{"compound": "Ga8Te3Se4S", "space_group": "No. 1", "system": "P substitutional on Se (site 3 of 4), 1 out of 8", "method": "r2SCAN+D3(BJ)", "remark": "doubtful", "ΔE_sub [eV]": 1.44}
{"compound": "InGaAl4Se6", "space_group": "Cm", "method": "MS0", "remark": "doubtful: it includes the strain energy of another functional's geometry", "energy relative to the composition-weighted average of GaAl2Se3 and InAl2Se3 in their C2/m forms [meV/atom]": 1.958}
{"compound": "Y4CS3", "space_group": "No. 139", "system": "(100) facet, 8.1-Å-thick slab", "method": "DFT-r2SCAN", "remark": "doubtful", "density of states within about 0.2 eV of the Fermi energy [states/eV per atom]": 0.241}
{"compound": "Rb2AgBiCl6", "space_group": "No. 87", "system": "(100) facet, 7.3-Å-thick slab", "method": "DFT (LDA)", "remark": "doubtful: it includes the strain energy of another functional's geometry", "γ_surf [J m⁻²]": 0.31}